Calculated properties

- amorphous SiO$_{2}$ surface with an OH density of 4.1 nm⁻², reaction O-[C3H9Si]* + ZrCl4 → O-ZrCl3* + [C3H9Si]Cl at a full inhibitor layer of (dimethylamino)trimethylsilane (bound by SiMe3(NMe2) + H* → SiC3H9* + C2H7N; 2.8 per nm²), 1.45 nm² periodic slab model: HSE06-D3(BJ)//r²SCAN+rVV10 (remark: not checked against measurements; one patch of a glass that a learned potential made; the slab has a lower form) transition-state energy (relative to the separated reactants) 1.10 eV, activation barrier (from the adsorbed state) 1.80 eV, reaction energy (from the separated reactants to the adsorbed products) -0.60 eV, reaction energy (from the separated reactants to the separated products) -0.20 eV
- amorphous Si$_{3}$N$_{4}$ with 4.3 NH$_{2}$ and 4.3 NH per 100 Å² of surface, reaction [C2H3O2]* + Mo(cht)(CO)3 → [C2H3O2]Mo(cht)(CO)2* + CO (Mo(cht)(CO)3 = tricarbonyl(cycloheptatriene)molybdenum) at a full inhibitor layer of acetic acid (bound by AcOH + NH2* → C2H3O2* + NH3; 4.3 per nm²), 1.16 nm² periodic slab model: ωB97M-V//r²SCAN+rVV10 (remark: not checked against measurements; an unconfirmed saddle; its edge-sharing tetrahedra may be unusually reactive; one patch of a glass that a learned potential made; the slab has a lower form) transition-state energy (relative to the separated reactants) 0.84 eV, activation barrier (from the adsorbed state) 1.80 eV
- clean W(110), reaction HfCp(NMe2)3 → Hf(C5H5)(NMe2)2* + NMe2* (HfCp(NMe2)3 = (cyclopentadienyl)tris(dimethylamido)hafnium) at a full inhibitor layer of butyl(dimethylamino)dimethylsilane (bound by SiMe2(nBu)(NMe2) → SiC8H20N* + ½ H2; 2.0 per nm²), 1.48 nm² periodic slab model: optB88-vdW//r²SCAN+rVV10 (remark: not checked against measurements; from a constrained structure, not a true saddle) transition-state energy (relative to the separated reactants) 3.49 eV, activation barrier (from the adsorbed state) 4.72 eV, shift of the transition-state energy by the inhibitor (inhibited less uninhibited surface, each at its best site) 5.73 eV
- amorphous Al$_{2}$O$_{3}$ surface with an OH density of 7.2 nm⁻², reaction O-H* + AlMe2(OiPr) → O-AlMe2* + iPrOH (AlMe2(OiPr) = isopropoxodimethylaluminium) at a full inhibitor layer of (dimethylamino)trimethylsilane (bound by SiMe3(NMe2) + H* → SiC3H9* + C2H7N; 2.7 per nm²), less one molecule per cell,, 1.11 nm² periodic slab model: optB88-vdW//r²SCAN+rVV10 (remark: not checked against measurements; one patch of a glass that a learned potential made; the slab has a lower form) transition-state energy (relative to the separated reactants) -2.50 eV, activation barrier (from the adsorbed state) 0.02 eV, shift of the transition-state energy by the inhibitor (inhibited less uninhibited surface, each at its best site) -0.10 eV, reaction energy (from the separated reactants to the adsorbed products) -2.55 eV, reaction energy (from the separated reactants to the separated products) -1.64 eV
- bare Ru(0001), reaction Ru(EtCp)(dmpd) → C14H19Ru* + H* (by C-H scission; Ru(EtCp)(dmpd) = (2,4-dimethylpentadienyl)(ethylcyclopentadienyl)ruthenium) at a full inhibitor layer of butylphosphonic acid (bound by BuPO3H2 → PC4H10O3* + ½ H2; 5.7 per nm²), 1.57 nm² cell: r²SCAN+rVV10 (remark: not checked against measurements; a surface atom is drawn up, over an unknown barrier; from a constrained structure, not a true saddle; the reference layer relaxed to a lower form) transition-state energy (relative to the separated reactants) 7.43 eV, activation barrier (from the adsorbed state) 8.03 eV, shift of the transition-state energy by the inhibitor (inhibited less uninhibited surface, each at its best site) 9.08 eV